DFT results

DFT-PBEsol predicts that intermetallic TaW2Co12 in I4/m has a theoretical density of 12.36 g cm⁻³, an avg. NN distance rNN of 2.439 angstrom, a cell length a of 5.655 angstrom, a lattice constant c of 10.55 angstrom, an avg. distance from Ta to its 12 NNs of 2.557 angstrom and an avg. distance from W to its 12 NNs of 2.523 angstrom.
HISS predicts that a neutral Zr-on-Sb antisite in Zr4AlC2Sb in P-6m2 (32-atom cell) has an electronic density of states near the Fermi level (within about 0.4 eV) of 0.396 states/eV per atom.
DFT-HSE06 predicts that a thin (100)-oriented layer of intermetallic BaZnAl3 (≈13 Å thick, Zn → Mg substitution at the outermost Zn sites) has a calculated band-gap energy of 0.00 eV.
DFT-r2SCAN predicts that NaAuBr2 in R-3m has an average volume per atom of 32.4 Å3/atom.
DD-RSH-CAM gives MgCd5STe5 in P3m1 a calculated widest band gap in the vicinity of the Fermi level of 1.865 eV and a calculated HOMO-LUMO energy gap ΔEHL of 1.865 eV.
DFT-PBEsol predicts that a (110)-oriented surface of RuPtP (ruthenium platinum phosphide) in F-43m (film thickness 11.8 Å) has a surface formation energy of 1.98 J m⁻².
DFT-PBEsol gives titanium on the niobium site in NbW3Mo2C3 (niobium tungsten molybdenum carbide) in P3m1 (on 1 of 4 sublattice sites) an electronic density of states near the Fermi level (within about 0.4 eV) of 0.426 states/eV per atom.
DFT-HSE06 gives intermetallic FeCoPt4Ni4 in P4mm (remark: doubtful: it includes the strain energy of another functional's geometry) an enthalpy of formation of -0.33 eV/atom.
rev-vdW-DF2 gives intermetallic Sr2Ni3 (110) in Cmce (film thickness 6.7 Å) a work function Φ of 3.02 eV.
MACE-MPA-0 (machine-learned potential) predicts that strontium on the yttrium site (6-fold site) in X2-Y2SiO5 (on 1 of 8 sublattice sites) has a substitutional energy of 2.96 eV.
r2SCAN+rVV10+SOC gives Si substituting for Ge in LaIr2GeP in Cmme (1 in 6) an electronic density of states near the Fermi level (within about 0.4 eV) of 0.491 states/eV per atom.
DFT (LDA) gives CsKZnSn in Ama2 a calculated smallest valence-to-conduction band gap at the same k-point of 0.674 eV.